formula  space group  case  method  remark  calculated band gap [eV]  observed
hexagonal AgCaP  P6̄2m, hexagonal  -  HSE06  doubtful: the step to a band edge, which was taken from another method's bands, may not hold here  0.0  -
monoclinic gallia(100) surface  -  18.2 Å film  PBE+D4  -  2.0  bulk Ga2O3 (β, C2/m): optical gap = 4.7 eV (single crystal, (100) face, UV transmission)
orthorhombic Al₃P₂As(100) surface  Pmn2₁, orthorhombic  7.9 Å film  LDA  -  1.3  -
GeSiO4  P21/c  (001) surface, 9.4 Å film  HSE06@PBE  -  4.5  -